Computed values

Hf6PdAs2 (P31m) by OFR2 -> density of states within about 0.4 eV of the Fermi level 0.602 states/eV per atom
InGa2Sb3 (P3m1) by SCAN+rVV10 -> calculated gap between filled and empty levels 0.000 eV
Hf4FeGa (P4/mcc), Pb replacing Ga (Pb_Ga), substitution level 1/4 by r2SCAN meta-GGA -> lattice constant a 6.483 Å, lattice constant c 5.597 Å, mean distance from the doped site to its 10 nearest neighbours 2.963 Å, change in volume per atom 2.582 %
Co2GeSi (R3), Sb replacing Ge (Sb_Ge) (site 2 of 2), substitution level 1/8 by r2SCAN-L (remark: doubtful: it includes the strain energy of another functional's geometry) -> substitution energy 1.40 eV
Co2Cu2Ni (C2/m) by r2SCAN meta-GGA -> volume 11.0 Å³/atom
FeIr5 (Cm) by MACE-MPA-0 (machine-learned potential) -> formation energy 0.00 eV/atom
α-tin, substitutional Se dopant (Se_Sn), substitution level 1/32 by r2SCAN+rVV10 -> substitution energy 0.72 eV
Ca5Ag (P4/mmm), (110) surface, 10.7 Å film by DFT (PBEsol) -> work function 2.83 eV
Cd6S5Se (Cm), neutral S vacancy (V_S) (site 2 of 5), 36-site supercell by MS2 -> calculated widest gap near the Fermi level 1.826 eV, calculated gap between filled and empty levels 1.826 eV
Sr3Mg2 (P4/mbm), La replacing Sr (La_Sr) (14-fold site), substitution level 1/24 by r2SCAN meta-GGA -> density of states within about 0.4 eV of the Fermi level 1.019 states/eV per atom
ZrPdAl5 (P4/mmm) by HSEsol -> density of states within about 0.4 eV of the Fermi level 0.315 states/eV per atom
Be2Zn3SSe4 (Cm) by HISS -> calculated smallest direct gap 3.724 eV, hole mass (harmonic mean over directions) 0.391 m_e
Li2TeI6, Se replacing Te (Se_Te) in a sheet, substitution level 1/7 by HISS -> calculated widest gap near the Fermi level 2.739 eV, calculated gap between filled and empty levels 2.739 eV
TiVB2 (Pm) by r2SCAN meta-GGA -> density 5.122 g/cm³, mean distance to the nearest neighbour 2.040 Å, mean distance from V to its 7 nearest neighbours 2.305 Å, mean distance from Ti to its 7 nearest neighbours 2.332 Å
Ta2W3S10 (Cm), sheet, 2 layers by HSE06+D3(BJ) -> work function 5.99 eV
Ge2SSe (P2_1/c), nanosheet, layer count 1 by rev-vdW-DF2 -> cleavage energy 0.50 J/m2